DFT results

At the phonons alone in PBEsol, at 300 K level, ScCuBeP₂ (No. 156) shows an electron λ_mfp(300 K) of 16.0 nm.
According to r2SCAN, Ca₂PdTiO₆ (No. 14) has a total magnetic moment per atom of 0.00 μB/atom.
According to r2SCAN, KBa₂H₂I₃ (No. 139) has an average volume per atom of 34.5 A^3/atom.
At the r²SCAN+rVV10 level, CsYTe2 (P63/mmc) shows an average volume per atom of 38.8 A^3/atom.
At the r2SCAN level, Ag₂AlBS₄ (No. 17) shows a volumetric mass density of 4.25 g/cm^3, an energy relative to competing phases of 41 meV per atom and a cohesive energy (E_coh) of 4.02 eV per atom.
At the BSE on r²SCAN level, RbSnIO₆ (No. 149) shows a linear dichroism in O K-edge XAS of 0.724 Mb and a redshift of the first oxygen K-edge peak from the conduction band onset by the Bethe-Salpeter equation of 2.3 eV.
At the HSE06 level, Li₂BiO₂(OH) (No. 11) shows a calculated min. direct gap of 1.97 eV.
At the r²SCAN+rVV10 level, In₃PS₂ (No. 156) shows a formation energy from the elements of -0.55 eV per atom.
According to rev-vdW-DF2, Sb₂Te₂S (No. 166) has a volumetric mass density of 5.91 g/cm^3, an energy relative to competing phases of -5 meV per atom and a DOS(EF) of 0.00 per eV per atom.
According to r²SCAN+rVV10, SrBi₂O₄ (No. 166) has a static dielectric constant of 10.4.
According to r2SCAN, LaTh₂NiSi (No. 38) has a volumetric mass density of 8.57 g/cm^3, an energy relative to competing phases of 75 meV per atom, a cohesive energy (E_coh) of 5.47 eV per atom and a DOS(EF) of 0.84 per eV per atom.
According to r2SCAN, NiPtCuAl (No. 129) has a formation energy from the elements of -0.55 eV per atom.
According to PBEsol, TiNbRu2 (P4/mmm) has a total magnetic moment per atom of 0.00 μB/atom.
According to r2SCAN, Sr₄InGe₃ (No. 44) has a current spin polarisation (positive for majority spin) of 0.0 %.
According to r2SCAN, NaTl₂Sn (No. 139) has a volumetric mass density of 8.28 g/cm^3, a cohesive energy (E_coh) of 2.22 eV per atom and a DOS(EF) of 0.395 per eV per atom.
At the PBEsol level, KZn₄SnAs₂ (No. 166) shows a calculated E_gap of 0.00 eV.
At the r²SCAN+rVV10 level, rock-salt YbS shows a volumetric mass density of 8.08 g/cm^3, an energy relative to competing phases of -509 meV per atom, a cohesive energy (E_coh) of 5.17 eV per atom and a DOS(EF) of 0.53 per eV per atom. As measured, it has a density of 7.38 g/cm³ and a cohesive energy of 199.4 kcal/mol (mass spectrometry).
At the r2SCAN level, Na3Ti2O2(PO4)2F (Fmm2) shows an average volume per atom of 12.1 A^3/atom.
At the PBEsol level, BaSrPt₂ (No. 51) shows a volumetric mass density of 9.13 g/cm^3 and a DOS(EF) of 0.32 per eV per atom.
According to HSE06, Na₃BN₂ (No. 139) has a calculated min. direct gap of 2.48 eV.
According to r²SCAN+rVV10, BeAlB (F-43m) has a formation energy from the elements of -0.09 eV per atom.
At the HSE06 level, RbYTe2 (P63/mmc) shows a calculated min. direct gap of 2.90 eV, a volumetric mass density of 4.75 g/cm^3 and an energy relative to competing phases of -117 meV per atom.
At the r2SCAN level, MgOsSi (No. 129) shows a total magnetic moment per atom of 0.00 μB/atom.
At the r²SCAN+rVV10 level, KTlTe2 (P-6m2) shows a static dielectric constant of 10.8.